- monoclinic F1 O2 Rb1 Se1 (space group No. 11): GGA-PBEsol (remark: doubtful) hole mass (harmonic mean over directions) 3.648 m_e
- monoclinic Au1 F6 Ga1 Na2 (space group No. 12), +1% equibiaxial strain in (100): r²SCAN (remark: doubtful) hole mass (harmonic mean over directions) 5.172 m_e
- rhombohedral Bi2 Ca1 O6 Sn1 (space group No. 146): LMBJ (remark: doubtful) hole mass (harmonic mean over directions) 7.672 m_e
- C6H18Si2S (space group C2/c): r2SCAN+D3(BJ) (remark: doubtful) hole mass (harmonic mean over directions) 6.066 m_e
- skippenite (Bi2Se2Te) (space group R-3m), +3.6% uniaxial strain along [0001]: rVV10 hole mass (harmonic mean over directions) 0.246 m_e, energy relative to the unstrained cell 3.780 meV/atom, uniaxial stress, positive in tension 1.020 GPa
- Mg6SeS2Te3 (space group P31m), +1% biaxial strain in the (0001) plane, other dimensions held: r²SCAN (remark: doubtful) hole mass (harmonic mean over directions) 0.524 m_e
- CSe2 (space group Cmce), at 3 GPa: rVV10 (remark: doubtful) hole mass (harmonic mean over directions) 0.393 m_e
- tetragonal strontium peroxide (space group No. 139): r²SCAN (remark: doubtful) hole mass (harmonic mean over directions) 2.427 m_e
- monoclinic Ba1 Li2 S1 Se2 Sn1 Te1 (space group No. 8): r²SCAN hole mass (harmonic mean over directions) 0.824 m_e
- orthorhombic silver aluminate (space group No. 33): vdW-DF-C09 hole mass (harmonic mean over directions) 2.277 m_e
- rhombohedral F6 Ga1 Tl1 (space group No. 148), -1.5% equibiaxial strain in (0001): TASK (remark: doubtful) hole mass (harmonic mean over directions) 3.098 m_e
- orthorhombic Ag3 K1 S2 Se2 Zr1 (space group No. 35), +1% equibiaxial strain in (001): GGA-PBEsol hole mass (harmonic mean over directions) 0.712 m_e, energy relative to the unstrained cell 0.980 meV/atom, mean in-plane stress, positive in tension 0.666 GPa
- rhombohedral Al3 Ga1 In3 P7 (space group No. 160), +1% equibiaxial strain in (0001): r²SCAN hole mass (harmonic mean over directions) 0.315 m_e, energy relative to the unstrained cell 2.346 meV/atom, mean in-plane stress, positive in tension 1.671 GPa
- tetragonal Cs3 Se4 Ta1 (space group No. 121): MN15-L (remark: doubtful) hole mass (harmonic mean over directions) 2.381 m_e
- Ba4SnCl10 (space group I4/m): r²SCAN hole mass (harmonic mean over directions) 2.410 m_e
- B6NP5 (space group Pmm2), +1.5% biaxial strain in the (001) plane: r²SCAN hole mass (harmonic mean over directions) 0.283 m_e, median energy of the optical transitions 6.574 eV, energy relative to the unstrained cell 6.065 meV/atom, mean in-plane stress, positive in tension 6.130 GPa
- Bi2S3 (space group Pccn), +2.4% biaxial strain in the (001) plane: GGA-PBEsol (remark: doubtful) hole mass (harmonic mean over directions) 0.733 m_e
- monoclinic Au1 Ga1 S1 Te1 (space group No. 9): r²SCAN hole mass (harmonic mean over directions) 0.550 m_e, shear modulus (Hill average) 14.53 GPa, Young's modulus (Hill average) 36.94 GPa, Poisson's ratio (Hill average) 0.271, longitudinal speed of sound in a polycrystal 2.620 km/s
- orthorhombic Al6 As5 In1 P2 (space group No. 44): r²SCAN hole mass (harmonic mean over directions) 0.328 m_e
- monoclinic F4 Ga1 H2 K3 (space group No. 12): r2SCAN+rVV10 hole mass (harmonic mean over directions) 2.365 m_e
- rhombohedral Mg1 Pb2 Sn2 Te5 (space group No. 160): r²SCAN hole mass (harmonic mean over directions) 0.106 m_e
- MgB2GeO6 (space group R-3), +4.5% shear strain between [1-100] and [0001]: TM hole mass (harmonic mean over directions) 1.488 m_e, energy relative to the unstrained cell 4.303 meV/atom, shear stress 3.567 GPa
- tetragonal ordered HfSn0.5Ge0.5O4 (space group No. 119), strained +1.5% in shear between [110] and [001]: GGA-PBEsol (remark: doubtful) hole mass (harmonic mean over directions) 1.606 m_e
- rhombohedral Bi1 Cs1 S1 Se1 (space group No. 160), -1.6% equibiaxial strain in (0001): LDA (remark: doubtful) hole mass (harmonic mean over directions) 0.588 m_e